DFT results

| Compound | Symmetry | Functional | Result | lab value |
|---|---|---|---|---|
| VOF3 | Imm2, No. 44 | r2SCAN+rVV10 | mass density 3.38 g/cm³; E_hull (compound itself excluded from the hull) 19 meV/atom; cohesive energy 4.96 eV atom⁻¹ | VOF3 (phase not stated): density = 2.459 g/cm³ (293 K, pycnometry) |
| LaBO3 | C2/c | r2SCAN+U ΔSCF, scaled to measurement | est. first 4f-to-5d transition energy of Ce(III) in absorption 3.50 eV | - |
| Cu3KS2 | C2/m, No. 12 | r2SCAN meta-GGA | bulk elastic modulus 50 GPa | - |
| CuCa2O3 | Immm, No. 71 | r2SCAN meta-GGA | E_form -2.42 eV atom⁻¹ | - |
| In8SeS5Cl6 | Cm, No. 8 | r2SCAN+rVV10 | shear modulus 13 GPa; Young's modulus 33 GPa | - |
| AlAu | Pnma, No. 62 | r2SCAN meta-GGA | bulk elastic modulus 121 GPa | - |
| SeO2 | Ama2, No. 40 | r2SCAN+rVV10 | shear modulus 17 GPa; Young's modulus 43 GPa | - |
| TiScC2 | R-3m, No. 166 | r2SCAN meta-GGA | shear modulus 123 GPa; Young's modulus 307 GPa | - |